Simulation summary

Calculations on the second intermediate in the cleavage of the Zr–O bond of the ZrO2 cluster model Zr(OH)3-OZr(OH)3 by HF2⁻ in aqueous solution (4 further explicit waters, etchant at 1 mol/L, a path on which the metal first binds the new group; at this point: with the bond whole and a new group other than water on the metal) with B3LYP-D4/C-PCM yield a d(Zr–O) for the bond to the leaving group of 2.156 Å.